formula  symmetry  functional  maximum directional lattice thermal conductivity at room temperature from the Boltzmann transport equation with r2SCAN [W m⁻¹ K⁻¹]
Mg$_5$Te$_4$S  I$\bar{4}$m2, no. 119  r2SCAN+rVV10  8.63
CsTe2O6  R-3m  r2SCAN  2.54
corundum-type Ta$_2$Mg$_4$O$_9$  -  r2SCAN  8.49
BaCaSi (barium calcium silicide)  Pnma, no. 62  r2SCAN  2.28